DFT results

- AlGe2O6Ta [R3, no. 146], isolated sheet, 1 layer: r²SCAN+rVV10 mean distance to the nearest neighbour 1.926 Å, height between the outermost atoms 4.127 Å, lattice constant a 4.952 Å
- P4Pd2Sr, (100) thin film, about 10 Å thick (on the ordered crystal's own axes), with Sb for the outermost P: PBEsol mean distance to the nearest neighbour 2.372 Å, height between the outermost atoms 10.87 Å, distance from a replaced site to the nearest atom of the rest of the film 2.505 Å
- AuGeLaZn2 (100) [I4mm, no. 107], 8.5 Å film: r2SCAN mean distance to the nearest neighbour 2.659 Å, distance between the film's outermost nuclei 6.653 Å, shortest distance between two atoms 2.446 Å
- CaAuAl [P-62m], (10-10) surface, 18.5 Å film: r2SCAN mean distance to the nearest neighbour 2.803 Å, distance between the film's outermost nuclei 17.59 Å, shortest distance between two atoms 2.686 Å
- CuIrRu (100) [P4/nmm, no. 129], 10.7 Å film: r2SCAN mean distance to the nearest neighbour 2.543 Å, distance between the film's outermost nuclei 9.195 Å, shortest distance between two atoms 2.438 Å
- Ni5Si2 (110) [Cccm, no. 66], 10.0 Å film: r2SCAN mean distance to the nearest neighbour 2.291 Å, distance between the film's outermost nuclei 9.039 Å, shortest distance between two atoms 2.237 Å
- In4Sn (001) [P4/nbm, no. 125], 13.1 Å film: r2SCAN mean distance to the nearest neighbour 3.086 Å, distance between the film's outermost nuclei 10.50 Å, shortest distance between two atoms 3.036 Å
- FeMnNi2 (110) [Pmmm, no. 47], 4.0 Å film: PBEsol (remark: not the ground state; doubtful: the cells may differ in a second way, such as a distortion that only some of them made, so their differences needn't come from the stated change) mean distance to the nearest neighbour 2.361 Å, distance between the film's outermost nuclei 2.507 Å, shortest distance between two atoms 2.329 Å
- Pd6Sb2Sn (10-10) [P-62m, no. 189], 6.4 Å film: r2SCAN mean distance to the nearest neighbour 2.665 Å, distance between the film's outermost nuclei 4.432 Å, shortest distance between two atoms 2.626 Å
- Ba2InPPb (010) [P21/m, no. 11], 9.5 Å film: r2SCAN mean distance to the nearest neighbour 2.835 Å, distance between the film's outermost nuclei 7.641 Å, shortest distance between two atoms 2.476 Å
- Fe2La3N3P2 (100) [I4/mmm, no. 139], 7.5 Å film: r2SCAN mean distance to the nearest neighbour 2.099 Å, distance between the film's outermost nuclei 5.945 Å, shortest distance between two atoms 1.715 Å
- Co2Pd3 (10-11) [R-3m, no. 166], 6.9 Å film: r2SCAN mean distance to the nearest neighbour 2.464 Å, distance between the film's outermost nuclei 6.569 Å, shortest distance between two atoms 2.287 Å
- CaSr5Zn4 (110) [P4/mmm, no. 123], 10.9 Å film: r2SCAN mean distance to the nearest neighbour 3.266 Å, distance between the film's outermost nuclei 8.611 Å, shortest distance between two atoms 3.137 Å
- Rh2In2Sn [P4/mbm], (101) surface, 11.4 Å film: r2SCAN mean distance to the nearest neighbour 2.643 Å, distance between the film's outermost nuclei 11.20 Å, shortest distance between two atoms 2.517 Å
- BaBiLi (11-20) [P63/mmc, no. 194], 9.9 Å film: HSE06 mean distance to the nearest neighbour 3.015 Å, distance between the film's outermost nuclei 7.528 Å, shortest distance between two atoms 2.690 Å
- B4CaSc (11-20) [P6/mmm, no. 191], 4.8 Å film: r2SCAN mean distance to the nearest neighbour 1.992 Å, distance between the film's outermost nuclei 3.831 Å, shortest distance between two atoms 1.662 Å
- GaRu2Sc4Zn (11-20) [R-3m, no. 166], 11.4 Å film: r2SCAN mean distance to the nearest neighbour 2.745 Å, distance between the film's outermost nuclei 9.336 Å, shortest distance between two atoms 2.592 Å
- Cu7In6 (10-11) [R-3m, no. 166], 4.4 Å film: r2SCAN mean distance to the nearest neighbour 2.573 Å, distance between the film's outermost nuclei 3.180 Å, shortest distance between two atoms 2.411 Å
- Bi5Sn2Sr4 (001) [P2/m, no. 10], 9.9 Å film: r2SCAN mean distance to the nearest neighbour 3.170 Å, distance between the film's outermost nuclei 7.938 Å, shortest distance between two atoms 2.967 Å
- Rb4GaI5 [I4], (100) surface, 11.2 Å film: r2SCAN mean distance to the nearest neighbour 3.396 Å, distance between the film's outermost nuclei 10.45 Å, shortest distance between two atoms 2.944 Å
- CuMgPd2 (110) [Fm-3m, no. 225], 10.7 Å film: r2SCAN mean distance to the nearest neighbour 2.605 Å, distance between the film's outermost nuclei 8.904 Å, shortest distance between two atoms 2.575 Å
- GeMgPdPt (110) [F-43m, no. 216], 4.4 Å film: r2SCAN mean distance to the nearest neighbour 2.570 Å, distance between the film's outermost nuclei 2.693 Å, shortest distance between two atoms 2.508 Å
- La4N2O3 (010) [C2/m, no. 12], 7.3 Å film: HSE06 mean distance to the nearest neighbour 2.252 Å, distance between the film's outermost nuclei 5.341 Å, shortest distance between two atoms 2.149 Å
- Mg2Sc6N [Fm-3m], (111) surface, 5.2 Å film: r2SCAN mean distance to the nearest neighbour 2.393 Å, distance between the film's outermost nuclei 2.582 Å, shortest distance between two atoms 2.176 Å